DFT results

We ran PET-OMat-S+D3(BJ) (machine-learned potential) on a 2D sheet of CdTeMoO6 (P-421m) (thickness of 2 layers) and found that its cleavage energy E_cl is 0.55 J m⁻².
We ran rVV10 on a 2D sheet of GeBi2Te4 (R3m) (thickness of 2 layers) (remark: doubtful) and found that its workfunction is 4.50 eV.